First-principles data

DFT (r2SCAN) gives MgCu3Ga2(10-10) in P6_3/mmc, #194 (3.6 Å thick film) an electron work function of 4.4 eV.
r2SCAN+D3(BJ)-ATM gives the (100) surface of ZrTiZnGa in I-4m2 (6.2 Å film) an electron work function of 3.9 eV.
DFT (r2SCAN) gives Sc2ZnGa(110) in Fm-3m, #225 (4.7 Å thick film) an electron work function of 3.7 eV.
DFT (r2SCAN) gives the (001) surface of V2Al3 in P4132 (6.6 Å film) an electron work function of 4.3 eV.